Formula & Symmetry & Functional & Result \\
\hline
Ag2In3Sn4 & C2/m & DFT (r2SCAN) & number of electrons in occupied 4d states per Ag atom 9.8; occupied Ag 4d band centre relative to E$_{F}$ -5.30 eV; number of electrons in occupied 5s states per In atom 1.4; occupied In 5s band centre relative to E$_{F}$ -4.75 eV; number of electrons in occupied 5p states per In atom 1.7; occupied In 5p band centre relative to E$_{F}$ -3.67 eV \\
ScInSe$_{3}$ & Cmc2$_{1}$ & r²SCAN+rVV10 & number of electrons in occupied 3d states per Sc atom 1.6; number of electrons in occupied 5s states per In atom 1.0; mean energy of the filled indium 5s states measured from the valence band edge -5.90 eV; number of electrons in occupied 5p states per In atom 1.6; number of electrons in occupied 4p states per Se atom 4.6; mean energy of the filled selenium 4p states measured from the valence band edge -2.14 eV \\